First-principles data

a 4-layer stack of BN in Ab Bc Ca Ab stacking (sites lettered from the bottom, anions in capitals, in an applied vertical field D/ε0, positive upward, atoms held fixed, steps are vacuum above minus below, without the applied field's own drop) was studied in HSE06 on r2SCAN+rVV10 geometries (remark: not checked against measurements), where its potential step ΔV under a vertical field of -2 V/nm equals -1265.8 mV, its potential step ΔV under a vertical field of 0 V/nm equals 343.3 mV and its potential step ΔV under a vertical field of 2 V/nm equals 1954.8 mV.